Calculations on an O vacancy with added 2 H near the interface of amorphous SiO₂ on amorphous InGaZnO₄ (model 2) (1.2 Å from interface 1 on the amorphous InGaZnO₄ side) with HSE06 (remark: one site in one model; the defect moves or rebonds away from this site; an unsure charge correction; a lower structure may be missing; the passivant doesn't stay bonded at the defect; not checked against measurements) yield a dissociation energy into 2 separate interstitial H atoms 5.0 Å into amorphous InGaZnO₄ (positive if bound), Fermi level at the valence band maximum of amorphous InGaZnO₄ of -0.28 eV, a H binding energy, positive when bound, referenced to 2 separate H_i 5.0 Å into a-InGaZnO₄, EF at mid-gap of a-InGaZnO₄ of -0.28 eV and an Eb (positive = bound) vs. 2 isolated interstitial H atoms 5.0 Å into a-InGaZnO₄, EF at the CBM of a-InGaZnO₄ of -0.28 eV.